PBEsol+DMFT run on La₂Nb₂O₅S₂ (space group I4/mmm), N substituting for O (N_O) (4-fold site), 20% N doping finished: largest lasting moment of a d shell in the paramagnet = 0.265 μB, largest instantaneous moment of a d shell = 1.463 μB
PBEsol run on Cs₂CaCdI₆, (10-10) slab, ≈7 Å thick, I → Cl substitution at the outermost I sites finished: ionization energy = 5.4 eV